First-principles data

According to transition-state theory on rev-vdW-DF2//r²SCAN+rVV10, the reaction O-H* + Si(nPr)Cl3 → O-SiCl3* + C3H8 (first ligand exchange) on low-cristobalite SiO$_2$(101) with 4.9 single silanol groups per square nanometre (1.63 nm² cell) (remark: r2SCAN+rVV10 missed its lab check on barriers) has a lg(r/s⁻¹) per free surface site, gas → TS, 1 Torr, 100 °C of -19.3, a lg(r/s⁻¹) per free surface site, gas → TS, 1 Torr, 200 °C of -15.5, a lg(r/s⁻¹) per free surface site, gas → TS, 1 Torr, 300 °C of -13.0, a lg(r/s⁻¹) per free surface site, gas → TS, 1 Torr, 400 °C of -11.2, a log10 of the surface reaction rate constant in s⁻¹, starting from the adsorbed state, at 100 °C of -12.7 and a log10 of the surface reaction rate constant in s⁻¹, starting from the adsorbed state, at 200 °C of -7.6.
At the transition-state theory on ωB97M-V//r²SCAN+rVV10 with a CCSD(T) cluster correction level, the etch step (*Si)2(*SiH)SiF + H2O(g) → (*Si)2SiF(OH) + *SiH2 (H2O breaking the Si-Si dimer bond) on Si(100)-(2×1) surface with every surface dimer terminated by one H per atom (1.18 nm² cell) (remark: r2SCAN+rVV10 missed its lab check on barriers) shows a log10 of the pseudo-first-order rate constant in s⁻¹ per free site, from the gas at 1 Torr and 25 °C of -14.5, a log10 of the pseudo-first-order rate constant in s⁻¹ per free site, from the gas at 1 Torr and 250 °C of -7.3, a log10 of the pseudo-first-order rate constant in s⁻¹ per free site, from the gas at 1 Torr and 600 °C of -3.3, a log10 of the surface reaction rate constant in s⁻¹ at 25 °C, from the adsorbed state of -8.8 and a log10 of the surface reaction rate constant in s⁻¹ at 250 °C, from the adsorbed state of -0.1.
At the transition-state theory on r²SCAN+rVV10 level, the reaction AsH3(g) → AsH2* + H* (dissociative adsorption; AsH2 goes to the Si atom and H to the Ge atom) at the two atoms of one dimer (bare Si and bare Ge) on clean Si(001)-2×1 (2.36 nm² cell) (remark: this method missed its lab check on barriers) shows a lg(r/s⁻¹) per free surface site, gas → TS, 1 Torr, 400 °C of 4.7, a lg(r/s⁻¹) per free surface site, gas → TS, 1 Torr, 600 °C of 4.2, a lg(r/s⁻¹) per free surface site, gas → TS, 1 Torr, 800 °C of 3.9, a lg(r/s⁻¹) per free surface site, gas → TS, 1 Torr, 1000 °C of 3.8, a log10 of the surface reaction rate constant in s⁻¹, starting from the adsorbed state, at 400 °C of 7.8 and a log10 of the surface reaction rate constant in s⁻¹, starting from the adsorbed state, at 600 °C of 8.9.
At the transition-state theory on RPBE//r²SCAN+rVV10 level, the etch step (*Ge)2GeF2 + HF(g) → (*Ge)GeF3 + *GeH (HF breaking the Ge-Ge back bond; once the site has reacted with 1 HF) on Ge(111) surface with each topmost Ge atom bonded to one H atom (1.25 nm² cell) (remark: r2SCAN+rVV10 missed its lab check on barriers) shows a common logarithm of the rate in s⁻¹ per empty site for crossing the barrier from the gas at 1 Torr and 25 °C of -22.5, a common logarithm of the rate in s⁻¹ per empty site for crossing the barrier from the gas at 1 Torr and 250 °C of -11.6, a common logarithm of the rate in s⁻¹ per empty site for crossing the barrier from the gas at 1 Torr and 600 °C of -5.8 and a log10 k (k in s⁻¹, reaction from the adsorbed state, 25 °C) of -15.0.
According to transition-state theory on r²SCAN+rVV10, the reaction Al(CH3)3(g) → Al(CH3)2* + CH3* (dissociative adsorption; Al(CH3)2 goes to the As atom and CH3 to the Ga atom) at two bonded surface atoms (bare Ga and bare As) on clean GaAs(110) surface (1.35 nm² cell) (remark: this method missed its lab check on barriers) has a lg(r/s⁻¹) per free surface site, gas → TS, 1 Torr, 700 °C of 4.3, a log10 of the surface reaction rate constant in s⁻¹, starting from the adsorbed state, at 400 °C of 10.8, a log10 of the surface reaction rate constant in s⁻¹, starting from the adsorbed state, at 550 °C of 11.2 and a log10 of the surface reaction rate constant in s⁻¹, starting from the adsorbed state, at 700 °C of 11.4.